{"compound": "reaction TiI* → Ti* + I* on Si/Ti-terminated C54-TiSi2(131) (axes a < b < c)", "method": "RPBE//rev-vdW-DF2", "remark": "this method puts whole depositions too far uphill", "reaction energy relative to isolated adsorbed species, without coadsorbate interactions [eV]": 0.69}